DFT results

polar o-Hf₀.₅Zr₀.₅O₂ with 12.5% of the cations replaced by Gd and 3.12% of the O sites left vacant as compensation, σ = 0, Hf₁₄Zr₁₄Gd₄O₆₂ SQS (one configuration), homogeneous P reversal through Pbcm, O anions traversing the metal planes; r2SCAN+rVV10 (remark: this method missed its lab check; real films switch at far lower fields); intrinsic coercive field from the path's steepest slope (forward) 20.4 MV/cm; intrinsic coercive field from the path's steepest slope (backward) 28.8 MV/cm
Gd- and Nb-codoped o-HfO₂ (Pca2₁), Gd at 6.25% and Nb at 6.25% of the cation sublattice, at zero stress, one Hf₂₈Gd₂Nb₂O₆₄ SQS realization, spatially uniform switching, roles of polar and spacer layers exchanged; DFT (r2SCAN) (remark: the same calculation in r2SCAN+rVV10 missed its lab check; another path to the same state is lower; real films switch at far lower fields); intrinsic coercive field from the path's steepest slope (forward) 13.2 MV/cm; intrinsic coercive field from the path's steepest slope (backward) 14.7 MV/cm
In-substituted wurtzite AlN (8.33% cation-site substitution), zero external stress, single Al₄₄In₄N₄₈ SQS cell, concerted ferroelectric switching via layered hexagonal geometry; DFT (r2SCAN) (remark: the same calculation in r2SCAN+rVV10 missed its lab check; real films switch at far lower fields); intrinsic coercive field from the path's steepest slope (forward) 34.5 MV/cm; intrinsic coercive field from the path's steepest slope (backward) 34.5 MV/cm
Al–Gd co-doped polar o-phase ZrO₂ (Pca2_1) with Al on 3.12% and Gd on 3.12% of cation sites, compensated by vacancies on 1.56% of O sites, at zero stress, one Zr₃₀AlGdO₆₃ SQS realization, spatially uniform switching, roles of polar and spacer layers exchanged; DFT-PBEsol (remark: the same calculation in r2SCAN+rVV10 missed its lab check; real films switch at far lower fields); intrinsic coercive field from the path's steepest slope (forward) 6.8 MV/cm; intrinsic coercive field from the path's steepest slope (backward) 4.2 MV/cm